Calculated properties

| Compound | Symmetry | Theory | Result |
|---|---|---|---|
| YZn3N3 | #194 | r2SCAN | average on-site force constant of Y 223 N/m; average on-site force constant of Zn 138 N/m; average on-site force constant of N 192 N/m |
| RbLiO | #62 | r2SCAN | average on-site force constant of Rb 41 N/m; average on-site force constant of Li 100 N/m; average on-site force constant of O 100 N/m |
| Nb4V2Si5 | #72 | r2SCAN | average on-site force constant of Nb 218 N/m; average on-site force constant of V 217 N/m; average on-site force constant of Si 190 N/m |
| SnGe2O4 | P42/mbc | r2SCAN | average on-site force constant of Sn 432 N/m; average on-site force constant of Ge 170 N/m; average on-site force constant of O 182 N/m |
| Rh2Sn | #62 | r2SCAN | average on-site force constant of Rh 140 N/m; average on-site force constant of Sn 184 N/m |
| YbBr2 | #60 | r²SCAN+rVV10 | average on-site force constant of Yb 83 N/m; average on-site force constant of Br 56 N/m |
| YBiOS2 | #129 | r²SCAN+rVV10 | average on-site force constant of Y 192 N/m; average on-site force constant of Bi 122 N/m; average on-site force constant of O 184 N/m; average on-site force constant of S 81 N/m |
| Cs2VF4 | #139 | r²SCAN+U | average on-site force constant of Cs 47 N/m; average on-site force constant of V 224 N/m; average on-site force constant of F 73 N/m |
| Sm3GaO6 | Cmc21 | r2SCAN | average on-site force constant of Sm 234 N/m; average on-site force constant of Ga 355 N/m; average on-site force constant of O 180 N/m |
| TiW7 | #229 | r2SCAN | average on-site force constant of Ti 241 N/m; average on-site force constant of W 296 N/m |
| BaBiGaO4 | #11 | r2SCAN | average on-site force constant of Ba 90 N/m; average on-site force constant of Bi 278 N/m; average on-site force constant of Ga 372 N/m; average on-site force constant of O 179 N/m |
| MgBe2Te3 | #9 | r²SCAN+rVV10 | average on-site force constant of Mg 93 N/m; average on-site force constant of Be 93 N/m; average on-site force constant of Te 125 N/m |
| GeSeS | #14 | r²SCAN+rVV10 | average on-site force constant of Ge 243 N/m; average on-site force constant of Se 131 N/m; average on-site force constant of S 149 N/m |
| Cu2Mg11O13 | #12 | r2SCAN | average on-site force constant of Cu 190 N/m; average on-site force constant of Mg 189 N/m; average on-site force constant of O 192 N/m |
| ordered Ba0.5Sr0.5As | #189 | r²SCAN+rVV10 | average on-site force constant of Ba 73 N/m; average on-site force constant of Sr 72 N/m; average on-site force constant of As 85 N/m |
| FeIr2 | #63 | r2SCAN | average on-site force constant of Fe 140 N/m; average on-site force constant of Ir 216 N/m |